DFT results

- low-cristobalite SiO$_2$(101) (single-silanol coverage: 4.9 nm⁻²), band of the O-H stretch of OH bonded to Si (one mode per cell) at the reacting site before the step O-SiMe3* + SiH2(NEt2)2 → O-SiH2(NEt2)* + SiMe3(NEt2) (earlier: SiMe3(NMe2) binds at O-H and loses NMe2 as HNMe2), 1.6 nm² per periodic cell: r²SCAN+rVV10 (remark: not checked against measurements) I$_{IR}$ per cell (E ⊥ surface) 29 km/mol